DFT results

compound & space group & case & theory & remark & result \\
\hline
Sc4YN5 & I4/mmm & -0.5% uniaxial strain along [001] & DFT-PBEsol & - & average lateral strain 0.101 % \\
Zn$_3$CTe & P3m1 & - & MACE-MPA-0 (machine-learned potential) & - & lowest zone-centre optic mode frequency (negative when imaginary) 25.94 cm-1 \\
NaFeZn3F9 & P-6c2 & - & PBE+U & - & largest on-site spin moment 3.790 Bohr magnetons \\
ordered ZrGe$_{0.5}$Si$_{0.5}$O$_4$ & Imm2 & - & DFT (r2SCAN) & - & V/N 10.7 A^3/atom \\
ordered Sn$_{0.25}$Si$_{0.5}$Ge$_{0.25}$O$_2$ & P1 & - & DFT (r2SCAN) & without LO-TO splitting & highest-frequency Γ mode without LO–TO splitting 1152 cm-1 \\
SnSi$_5$C$_6$ & P3m1 & [0001] axis strained uniaxially by +1.5% & GFN1-xTB (tight binding) & - & V/N 11.7 A^3/atom \\
TiMo intermetallic & Cmmm & biaxial ε$_∥$ = -0.5%, (001) plane & revPBE & - & N(E) within ~0.2 eV of E$_F$ 1.244 states/eV per atom; average electron speed at the Fermi level 4.309 10⁵ m/s \\
Ho$_3$Cr$_3$GeSi$_5$ & Imm2 & - & DFT-PBE & - & V/N 16.8 A^3/atom \\